Simulation summary

r2SCAN+rVV10 run on Pt(001) on a NiGe(011) substrate finished: interfacial distance = 1.52 Å